Calculated properties

crystal; space group; case; method; remark; result; observed
Hg3Zn3S2Se4; P3m1; -; HSE06; -; "lattice constant a 4.129 Å; lattice constant c 20.41 Å"; -
Ti3NSe; Cmcm; -; PBEsol; -; density of states within about 0.4 eV of the Fermi level 0.632 states/eV per atom; -
Zr3Pt2AuAl3; P-62m; -; r2SCAN+SOC; -; formation energy -0.99 eV/atom; -
In3GaNAs3 (010) surface; Cm; 8.1 Å thick; HSE12s; -; electron affinity 4.21 eV; -
LiZn2GaO4; I-42m; Ag_Zn, 1/8 substitution; TASK; -; "net spin moment of the cell 0.998 μB; largest spin moment on one atom 0.319 μB"; -
CsCo3O6; C2/m; (010) surface, 8.4 Å film; HISS; doubtful: this k-mesh is coarse for a metal; electron affinity 4.90 eV; -
Rb2CdSn; Cmcm; neutral Rb interstitial, 32-atom cell, from the pure elements; PET-OMat-S (machine-learned potential); -; formation energy 1.07 eV; -
HfVGa; -; (100) film, about 9 Å thick (on the ordered crystal's own axes), with Si for the outermost Ga; PBEsol; -; work function 3.98 eV; -
Sn7Si5; Pm; neutral Si vacancy (site 4 of 5), 24-atom cell, Si-rich; optB86b-vdW; doubtful: it includes the strain energy of another functional's geometry; formation energy 1.07 eV; -
MgCd2Se3 (010) surface; Imm2; 12.8 Å thick; r2SCAN; -; surface energy 0.38 J/m2; -
ordered In0.5Al0.5P; Cm; -; evGW@r2SCAN; -; "calculated widest gap near the Fermi level 2.260 eV; calculated gap between filled and empty levels 2.260 eV"; In0.5Al0.5P (alloy, F-43m): smallest direct gap 2.61 eV (film, 6e+17 carriers per cm³, p-type cladding layer in laser structure, photoreflectance)
Ca2AlGeAs; P-1; Pb_As, 1/6 substitution; r2SCAN; -; "lattice constant a 4.248 Å; lattice constant b 6.664 Å; lattice constant c 8.869 Å; mean distance from the doped site to its nearest neighbour 2.763 Å; change in volume per atom 1.932 %"; -